Crystal	Case	Theory	Remark	lg θ$_{eq}$ for molecular adsorption at 250 °C, with no reactions considered
amorphous SiO$_2$ with 4.1 OH per 100 Å² of surface	bis(ethylcyclopentadienyl)ruthenium adsorbed on a full inhibitor layer of methanesulfonic acid (bound by MeSO3H + OH* → CH3SO3* + H2O; 3.4 per nm²), less one molecule per cell,, supercell area 1.45 nm², p$_{gas}$ = 10 Pa	transition-state theory on optB88-vdW//r2SCAN+rVV10	not checked against measurements; one patch of a glass that a learned potential made; the slab has a lower form; with estimated vibrations	-4.1